Calculated properties

formula & symmetry & system & theory & remark & result \\
\hline
sapphire (aluminum oxide) & - & iridium on the aluminum site, N↑ − N↓ equivalent to 0 μB at q = 0 and 1 μB at q = -1 & HSE & the carrier changes its orbital on the way; from an extrapolated curve; such barriers missed their lab check, and real ones can be far lower & classical electron trapping barrier from configuration-coordinate potential energy curves, defect charge 0 before capture 0.00 eV \\
monoclinic hafnia & P2₁/c & nitrogen on the oxygen site, 3-fold Hf-coordinated O site, mean distance 2.08 Å, total magnetic moment 1 μB for q = 0 and 0 μB for q = -1, metastable configuration for q = -1 & r²SCAN & one charge is never the lowest (negative U); such barriers missed their lab check, and real ones can be far lower & classical electron trapping barrier from configuration-coordinate potential energy curves, defect charge 0 before capture 1.06 eV; Marcus barrier for electron capture in charge state 0 1.04 eV \\
IGZO & P2/m & sulfur on the oxygen site, cation-ordered model, O sublattice site surrounded by 2 Ga + 2 Zn at 2.03 Å on average, spin moment 0 μB at charge +2 and 1 μB at charge +1, higher-energy local minimum at charge +2 & HISS & one charge is never the lowest (negative U); a lower electronic state was found; one vibration describes it poorly; from an extrapolated curve; such barriers missed their lab check, and real ones can be far lower & classical electron trapping barrier from configuration-coordinate potential energy curves, defect charge +2 before capture 0.17 eV; Marcus barrier for electron capture in charge state +2 0.02 eV; Marcus-theory energy barrier to hole capture, initial charge +1 0.17 eV \\
zinc-blende ZnS & F-43m & Sn on Zn's site, net spin 0 μB at charge +2 and 1 μB at charge +1 & HISS & from an extrapolated curve; such barriers missed their lab check, and real ones can be far lower & classical electron trapping barrier from configuration-coordinate potential energy curves, defect charge +2 before capture 0.44 eV \\
quartz (silica) & P3₂21 & boron–vacancy complex (B_{Si}–V_{O}), spin-polarized, total moment 0 μB at charge state +1 and 1 μB at charge state 0, not the lowest-energy structure but a metastable one at charge state 0 & HISS & one vibration describes it poorly; from an extrapolated curve; such barriers missed their lab check, and real ones can be far lower & classical electron trapping barrier from configuration-coordinate potential energy curves, defect charge +1 before capture 0.12 eV; Marcus barrier for electron capture in charge state +1 0.02 eV \\
β-silicon nitride & - & phosphorus on the nitrogen site, 3-fold Si-coordinated N site, mean distance 1.74 Å, total magnetic moment 1 μB for q = -1 and 0 μB for q = -2, metastable configuration for q = -1 & HISS & one charge is never the lowest (negative U); such barriers missed their lab check, and real ones can be far lower & classical electron trapping barrier from configuration-coordinate potential energy curves, defect charge -1 before capture 0.25 eV; Marcus barrier for electron capture in charge state -1 0.32 eV; Marcus-theory energy barrier to hole capture, initial charge -2 2.42 eV \\
4H-silicon carbide & - & palladium on the silicon site, hexagonal Si site, spin moment 2 μB in charge state 0 and 3 μB in charge state -1 & DD-r2SCAN & such barriers missed their lab check, and real ones can be far lower & classical electron trapping barrier from configuration-coordinate potential energy curves, defect charge 0 before capture 1.93 eV; Marcus barrier for electron capture in charge state 0 2.25 eV; Marcus-theory energy barrier to hole capture, initial charge -1 1.55 eV \\
silicon & - & arsenic–carbon complex (As_{Si}–Cᵢ), N↑ − N↓ equivalent to 1 μB at q = 0 and 0 μB at q = -1 & HISS & it has rearranged away from the named sites; such barriers missed their lab check, and real ones can be far lower & classical electron trapping barrier from configuration-coordinate potential energy curves, defect charge 0 before capture 0.09 eV; Marcus barrier for electron capture in charge state 0 0.09 eV; Marcus-theory energy barrier to hole capture, initial charge -1 1.91 eV \\
gallium nitride & - & manganese–vacancy complex (Mn_{Ga}–V_{Ga}), N↑ − N↓ equivalent to 5 μB at q = 0 and 4 μB at q = -1 & HSE & the spin is unsure; the carrier moves to other atoms on the way, and a lower barrier may exist; the carrier changes its orbital on the way; such barriers missed their lab check, and real ones can be far lower & classical hole trapping barrier from configuration-coordinate potential energy curves, defect charge -1 before capture 1.07 eV; Marcus-theory energy barrier to hole capture, initial charge -1 0.37 eV \\
ordered Hf₀.₅Zr₀.₅O₂ & Pc & vacancy on the zirconium sublattice, N↑ − N↓ equivalent to 1 μB at q = -1 and 0 μB at q = -2 & DD-r2SCAN & the host also self-traps holes; from an extrapolated curve; such barriers missed their lab check, and real ones can be far lower & classical hole trapping barrier from configuration-coordinate potential energy curves, defect charge -2 before capture 0.11 eV \\
bixbyite indium(III) oxide & - & phosphorus on the oxygen site, N↑ − N↓ equivalent to 1 μB at q = +2 and 0 μB at q = +1 & DD-r2SCAN & it has rearranged away from the named sites; one charge is never the lowest (negative U); such barriers missed their lab check, and real ones can be far lower & classical electron trapping barrier from configuration-coordinate potential energy curves, defect charge +2 before capture 0.08 eV; Marcus barrier for electron capture in charge state +2 0.10 eV \\